## tetragonal ordered Hf<sub>0.25</sub>Zr<sub>0.25</sub>Ti<sub>0.5</sub>PdCuGa (I-42m, #121)
PET-OMat-S (machine-learned potential) results
lowest optical-branch frequency at the BZ center (negative for an imaginary mode): 16.30 cm^-1

## AgCd2GaO4 (Ama2)
BLYP results
remark: doubtful: it includes the strain energy of another functional's geometry
ΔE<sub>f</sub>: -1.08 eV atom⁻¹

## MgCdZn4O6 (P3), +3% biaxial strain in the (0001) plane, other dimensions held
GW (G0W0 from r²SCAN) results
calculated lowest direct bandgap: 2.357 eV

## PtInPb (P4/nmm)
DFT (r2SCAN) results
DOS near E<sub>F</sub> (about ±0.2 eV): 0.346 states/eV per atom

## orthorhombic magnesium manganese oxide Mg<sub>3</sub>MnO<sub>4</sub> (Pmmm, #47)
DFT (r2SCAN) results
Θ<sub>D</sub> (elastic): 800.6 K

## In2Al4As5P (P3m1)
PET-MAD-S 1.6 (machine-learned potential) results
ΔE<sub>f</sub>: -0.52 eV atom⁻¹

## cubic chromium silver zinc sulfide Cr<sub>4</sub>AgZnS<sub>8</sub> (F-43m, #216)
hybrid DFT (HSE06) results
calculated band gap E<sub>g</sub>: 0.00 eV

## rhombohedral ordered In<sub>0.5</sub>Al<sub>0.5</sub>Te (R-3m, #166)
DFT (r2SCAN) results
remark: doubtful: two programs disagree under PBEsol
c-axis lattice parameter: 23.25 Å

## NiAu2In3 (P3m1)
SevenNet-l3i5 (machine-learned potential) results
c<sub>11</sub>: 44.53 GPa
c<sub>12</sub>: 48.53 GPa
c<sub>13</sub>: 64.97 GPa
c<sub>33</sub>: 96.82 GPa
c<sub>44</sub>: -5.68 GPa

## orthorhombic zirconium iron nitride Zr<sub>4</sub>FeN<sub>2</sub> (Cmcm, #63), AFM stacking of FM (001) layers
DFT (PBEsol) results
DOS near E<sub>F</sub> (about ±0.4 eV): 0.553 states/eV per atom
spin polarization near the Fermi level: -0.03 %
E − E<sub>FM</sub> (reference started ferromagnetic): 0.00 meV per Fe atom

## triclinic C<sub>4</sub>H<sub>8</sub>N<sub>10</sub>O<sub>8</sub> (P-1, #2)
r²SCAN+D4 results
ΔE<sub>f</sub>: -0.12 eV atom⁻¹

## orthorhombic Hf-Ir-Ag compound HfIrAg (Cmcm, #63), in the unit cell of HfIrCu
DFT (PBEsol) results
K<sub>0</sub>: 273 GPa